crystal  symmetry  system  theory  volume [Å³ per atom]
Sr2PbTi3O9  P4/mmm  at 8 GPa  PET-OMat-S (machine-learned potential)  11.8